crystal; symmetry; case; method; remark; result
Mo₃PtSeS₃Te₄; R3m, rhombohedral; -; PBEsol; -; "density of states within about 0.4 eV of the Fermi level 0.361 states/eV per atom; energy of mixing from Mo3PtS4Te4 and Mo3PtSe4Te4 in the R3m structure 10.02 meV/atom"
Tl₂TiFCl₄; P4/mmm, tetragonal; neutral F-site vacancy, 32-atom cell, from the pure elements; PBEsol; -; defect formation energy 5.8 eV
rubidium copper chloride (RbCuCl₃); I4/mmm, tetragonal; neutral Cl-site vacancy (6-fold site), 40-atom cell; PBEsol; -; calculated gap between filled and empty levels 0.000 eV
alpha-V2O5; Pmmn; Cu substituting for V, 1 in 8; LDA; doubtful: it includes the strain energy of another functional's geometry; substitution energy 10.8 eV